Computed values

With PBEsol on r2SCAN+rVV10 geometries, we obtain for a shorted capacitor of polar (Pca21) Hf0.5Zr0.5O2 (111) between Rh(111) electrodes (6 cation planes thick, ordered alloy, fcc Rh strained to fit the film, abrupt single-domain model, polarization counted from cubic fluorite, with 1/2 O added for each outermost cation at its top interface, polarized away from the top interface) (remark: not checked against measurements; includes any change in the interface's reconstruction) an energy change from the stoichiometric interface (relative to O2 at 0 K, uncorrected) of -1.68 eV per O added.